DFT results

monoclinic ZrO2, C–N complex (C_O–N_O), charge 0, spin 1/2, on the O site with 4 Zr at a mean 2.21 Å and the O site with 3 Zr at a mean 2.09 Å, about C1 symmetry, nucleus: Zr with 6 O at 2.08 to 2.21 Å and 1 C at 2.46 Å, 3.04 Å from the atom with the most spin; PBEsol on HSE06 geometries (remark: this charge is never the stable one; the isotropic part is numerically unsure by about 3 MHz; the isotropic part lacks core polarization); isotropic component of the ⁹¹Zr hyperfine tensor -54.5 MHz
ferroelectric orthorhombic HfO2, Ti–Zr complex (Ti_Hf–Zr_Hf), charge -1, spin 1/2, about C1 symmetry, nucleus: Zr with 7 O at 2.04 to 2.30 Å, part of the defect, 3.73 Å from the atom with the most spin; PBEsol on HSE06 geometries (remark: hardly checked against measurements for such a metal; the isotropic part is numerically unsure by about 3 MHz; the electron may be partly the host's own; the isotropic part lacks core polarization); isotropic component of the ⁹¹Zr hyperfine tensor 4.65 MHz
HfZrO4 in Pc, Hf-site W (W_Hf), polar orthorhombic phase, Hf and Zr in alternate (001) planes, charge -1, spin 3/2, about C1 symmetry, nucleus: Zr with 7 O at 2.05 to 2.24 Å, 3.41 Å from the atom with the most spin; HSE06 hybrid DFT (remark: hardly checked against measurements for such a metal; the isotropic part is numerically unsure by about 3 MHz; the isotropic part lacks core polarization); isotropic component of the ⁹¹Zr hyperfine tensor -5.45 MHz